Zn2TiO4 (Fd-3m): calculated and measured properties

### Band gap
| source | value | notes |
|---|---|---|
| vdW-DF3-opt2 | 3.32 eV | calculated |
| r2SCAN | 3.81 eV | calculated |
| PBEsol | 3.31 eV | calculated |
| r²SCAN+rVV10 | 3.82 eV | calculated |
| HSE06 | 5.15 eV | calculated |
| LDA | 3.33 eV | calculated |
| RS-DDH | 5.58 eV | calculated |
| PBEsol+DMFT | 4.19 eV | calculated |
| lab | 3.44 eV | optical gap, cubic inverse spinel, direct Tauc plot, phase assigned within multiphase powder, diffuse reflectance Tauc plot |

### Density
| source | value | notes |
|---|---|---|
| r2SCAN | 5.37 g/cm³ | calculated |
| lab | 5.12 g/cm³ | spinel |

### Formation energy
| source | value | notes |
|---|---|---|
| PBEsol | -2.152 eV/atom | calculated |
| r²SCAN+rVV10 | -2.367 eV/atom | calculated |
| r2SCAN | -2.32 eV/atom | calculated |
| lab | -1650 kJ/mol, or -2.4426 eV/atom | formation enthalpy, 298 K |

### Lattice constant a
| source | value | notes |
|---|---|---|
| r2SCAN | 8.436 Å | calculated |
| lab | 8.45 Å | H1_1 (spinel type), diffraction |
| lab | 8.445 Å | inverse spinel |
| lab | 8.467 Å | spinel, inverse spinel |
| lab | 8.462 Å | cubic |